Simulation summary

amorphous In-Zn oxide (In:Zn = 2:1), O atom (bonded to 3 In and 1 Zn; 3.33 Å from the defect) at an O vacancy holding two H (charge 0; as two H on metals; the missing O was bonded to 2 In and 2 Zn; nearest metals In at 2.1 Å, Zn at 2.2 Å, Zn at 2.3 Å, In at 2.3 Å and Zn at 3.3 Å) by r2SCAN meta-GGA (remark: not checked against measurements; a learned potential made the glass; with the core hole its sign may differ) => initial-state oxygen 1s core-electron binding energy minus its mean value in the film without defects -0.01 eV, initial-state chemical shift of the O 1s XPS binding energy from the same atom's defect-free value 0.21 eV
a-In–Ga–Zn–O with cation ratio In:Ga:Zn = 1:1:2, O atom (bonded to 2 In and 2 Zn; 3.03 Å from the defect) at an O vacancy holding one H (charge -1; as H on metal; the missing O was bonded to 1 In, 1 Ga and 2 Zn; nearest metals Zn at 2.1 Å, In at 2.3 Å, Zn at 2.3 Å, Ga at 2.5 Å and Ga at 3.4 Å) by r2SCAN meta-GGA (remark: such values missed their lab check; a learned potential made the glass; metals trap two of the electrons, and in HSE06 such forms are almost never as stable as charge +1; includes a lasting rearrangement of the glass) => oxygen-17 quadrupolar coupling C_Q 1.87 MHz, quadrupole asymmetry parameter η 0.27
electron-impact dissociative attachment of TeBr(NH2) gas forming Te(NH2) and Br⁻ by r2SCAN-D4//ωB97X-D3(BJ) (remark: not checked against measurements) => minimum energy thermochemically required for the reaction at 0 K -0.99 eV
TiO2 in the rutile structure with Be on 1 of the Ti sites and F on 2 of the O sites in 8 formula units, most stable configuration found, fully relaxed cell, monoclinic Cm, parent rutile axes with a ≤ b, monodomain, constant strain, T = 0 K by DFT-LDA (remark: the same calculation in r2SCAN+rVV10 missed its lab check; the cell is polar, so this may be a frozen ferroelectric's response; undoped rutile TiO2 comes out much too soft) => lowest eigenvalue of ε(0) 63.2, median eigenvalue of the static permittivity tensor ε_s 84.3, largest principal component of the total (electronic + ionic) static dielectric tensor 84.5
reaction Ir(EtCp)(chd)* → Ir(cyclo[C(CHCH3)CHCHCHCH])(chd)* + H* on Ir(211) precovered with 7.7 O per nm², 1.82 nm² cell, chd: 1,3-cyclohexadiene by optB88-vdW//rev-vdW-DF2 (remark: the same calculation in rev-vdW-DF2 missed its lab check on clean surfaces' barriers; DFT didn't follow the whole path) => intrinsic activation energy of the surface step, from the adsorbed reactant 1.03 eV, transition-state energy relative to the gas-phase reactant -1.16 eV
formation of MoI* and I* from MoI2* on the Mo/N-terminated β-Mo2N(001) slab by harmonic transition-state theory on r2SCAN+rVV10//rev-vdW-DF2 (remark: the same calculation in rev-vdW-DF2 missed its lab check on barriers) => lg(k_rev/s⁻¹) at 300 °C, site-normalised, unit coverages 10.7
GaAs (F-43m) with Ge on 1.56% of the Ga sites (3.4×10²⁰ cm⁻³), periodic array of neutral dopants, at the undoped r2SCAN lattice, no spin-orbit coupling by LAK on r2SCAN geometries (remark: not checked against measurements) => free-electron-to-donor ratio n/N_D 1
perovskite cell of 8 SrTiO3 units with 5 of its titanium atoms replaced by hafnium, single stress-free SQS, space group P1, pseudocubic axes a ≤ b ≤ c, single-domain response at 0 K and constant strain by DFT-LDA (remark: the same calculation in r2SCAN+rVV10 missed its lab check; the cell is polar, so this may be a frozen ferroelectric's response; omits the quantum motion that keeps real SrTiO3 non-polar) => orientationally averaged static dielectric constant 46.8, static ε_r (E ∥ a) 43.6, static dielectric tensor component ε_bb 46.2, static dielectric constant along c 50.6